With r²SCAN+rVV10, we obtain for Ba3Ag4S5 in P-1 a density ρ of 5.42 g/cm3, a decomposition energy (negative if stable) of 25 meV atom⁻¹ and an E_coh per atom of 4.16 eV/atom.

Calculations on orthorhombic CsSiN2H in Immm, orthorhombic with r²SCAN+rVV10 yield a density ρ of 3.77 g/cm3, a decomposition energy (negative if stable) of 13 meV atom⁻¹ and an E_coh per atom of 4.33 eV/atom.

Calculations on tetragonal HfMoS in P4/nmm, tetragonal with r²SCAN+rVV10 yield a V/N of 17.4 A^3/atom.

With DFT (r2SCAN), we obtain for IF5 in I4mm a m*_DOS,e of 3.53 m₀, an effective electron mass m_n* in the direction of lowest mass of 0.60 m₀, an electron effective mass in the heaviest direction of 5.01 m₀, an energy separation to the next conduction band at the CBM of 1.66 eV, a m*_DOS,h of 13.36 m₀ and a minimum eigenvalue of the hole effective-mass tensor of 4.13 m₀.